We ran r2SCAN+rVV10 with HSE06 band edges on a cubic CdTe(111)B/trigonal TiS2(0001) junction and found that its valence offset (film less substrate) is 0.31 eV and its conduction offset (film less substrate) is 0.99 eV.
We ran HSE06+SOC on an In0.25Al0.0625Ga0.6875As/InGaP (In content 43.75%) heterostructure grown on GaAs(110) and found that its electron barrier from the first layer into the second is 0.287 eV, its hole barrier from the first layer into the second is 0.575 eV, its calculated first layer's gap is 1.079 eV and its calculated second layer's gap is 1.942 eV.
We ran r2SCAN+rVV10 on zinc-blende ZnTe(110) on ilmenite-type CaSnO3(01-12) and found that its work of separation is 0.55 J/m², its shortest distance across is 1.98 Å and its interface dipole is 1.18 eV.
We ran r2SCAN+rVV10 on tetragonal Ta2Ni(211) on rhombohedral KPrO2(10-14) and found that its shortest distance across is 1.94 Å and its interface dipole is 3.57 eV.
When TiCo2Ga deposited on β-Ga2O3(100) is calculated with r2SCAN with HSE06 band edges (remark: this method failed its lab check), the electron barrier is 0.10 eV and the hole barrier is 4.08 eV.
We ran r2SCAN+rVV10 on tetragonal ZnSnP2(110) on tetragonal ZnSiAs2(110) and found that its work of separation is 1.92 J/m², its shortest distance across is 2.26 Å and its interface dipole is -0.02 eV.
When a β-Al0.5In0.25Ga1.25O3/β-(In0.125Ga0.875)2O3 heterostructure grown on β-Ga2O3(001) is calculated with a dielectric-dependent hybrid+SOC, the electron barrier from the first layer into the second is -0.324 eV, the calculated first layer's gap is 5.159 eV and the calculated second layer's gap is 4.863 eV.
We ran r2SCAN+rVV10 on orthorhombic VB(001) on hexagonal WSe2(0001) (remark: this method failed a lab check: work of separation) and found that its work of separation is 0.98 J/m².